Computed values

AlGaN2 (P3m1) / vdW-DF2 / ΔEf -1.17 eV atom⁻¹
Ga2Al2GeO8 (C2/m), +2.4% uniaxial strain along [001] / DFT (PBE) / cell length a 12.31 Å / b lattice parameter 2.992 Å / lattice parameter c 9.606 Å / crystal density 4.567 g/cm3 / average distance from each atom to its closest neighbor 1.829 Å / shortest O–neighbor distance in the first coordination shell 1.769 Å
Pb2SnTiO6 (lead tin titanium oxide) (P4/mmm) / mBJ / hole effective mass mh* harmonically averaged over directions 0.652 mₑ
HfZrSe4 (hafnium zirconium selenide), free-standing 2D crystal, uniaxial ε = -1.5% along the shortest lattice translation / DFT (PBE) / electron affinity χ 5.17 eV
Ba2SrSn3O9 (barium strontium tin oxide) (P-3m1) / MACE-MPA-0 (machine-learned potential) / V/N 14.4 Å^3/atom
ThB6 (Pm-3m), +0.8% biaxial strain in the (001) plane / DFT (r2SCAN) / crystal density 7.006 g/cm3 / average distance from each atom to its closest neighbor 1.832 Å / shortest B–neighbor distance in the first coordination shell 1.624 Å / maximum distance from B to its first-shell neighbors 1.770 Å / out-of-plane strain ε⊥ for the (001) orientation -0.117 %; vs measured: unstrained ThB6 (Pm-3m): density = 6.99 g/cm³ (298 K)
Al7P2As5 (R3m) / PET-MAD-S 1.6 (machine-learned potential) / modulus of rigidity (Hill average) 41.63 GPa / isotropic Young's modulus in the Voigt–Reuss–Hill (VRH) scheme 104.4 GPa / single-crystal elastic constant C11 134.4 GPa / single-crystal elastic constant C12 43.05 GPa / single-crystal elastic constant C13 34.32 GPa / single-crystal elastic constant C33 144.4 GPa
L12 trinickel silicide, in the unit cell of Ni3Ge / DFT (PBEsol) / mean Fermi velocity ⟨vF⟩ 1.555 10⁵ m/s / largest atomic spin magnetic moment 0.000 Bohr magnetons
Ga2AlN2Sb (P3m1) / DFT-LDA / ΔEf -0.59 eV atom⁻¹
willemite-II Si3N4 (I-43d), -1.5% biaxial strain in the (110) plane / HSE06@PBE / calculated minimum direct band gap 5.628 eV; vs measured: unstrained Si3N4 (c (cubic), Fd-3m): band gap = 4.8 eV
HfZr2TiN4 (C2/m), -1% uniaxial strain along [001] / rev-vdW-DF2 / DOS near EF (about ±0.2 eV) 0.377 states/eV per atom
D022 tantalum trialuminide, +2% strain along the [001] axis, no transverse cell relaxation / DFT (PBE) / DOS near EF (about ±0.2 eV) 0.176 states/eV per atom / mean Fermi velocity ⟨vF⟩ 3.504 10⁵ m/s / energy difference ΔE with respect to the unstrained lattice 5.221 meV atom⁻¹ / stress along the uniaxial loading direction (positive for tension) 5.228 GPa